Computed values

SrTi4(PO4)6 (R-3) | DFT-r2SCAN | heat capacity per unit mass at constant volume and 298 K 0.663 J/(g K)
half-Heusler CoNbGe | DFT-r2SCAN | heat capacity per unit mass at constant volume and 298 K 0.302 J/(g K)